Simulation summary

NbTa4Hf3C8 (Cm, No. 8), N_C center (site 2 of 8), 1 in every 24 substituted by GGA-PBEsol => energy of substitution -1.61 eV
YTa2N4 (Cmcm), As substituting for N (next to 3 Ta and 2 Y), 1 in 24 by LDA (remark: doubtful: it includes the strain energy of another functional's geometry) => energy of substitution 5.83 eV
Ga8Pt6Ge (R-3, No. 148), Fe_Pt center, 1 in every 12 substituted by MACE-MPA-0 (machine-learned potential) => energy of substitution 0.99 eV
Ta2Hf3Ge3 (P63/mcm, No. 193), Pb_Ge center, 1 in every 12 substituted by r2SCAN+SOC (remark: doubtful: it includes the strain energy of another functional's geometry) => energy of substitution 2.26 eV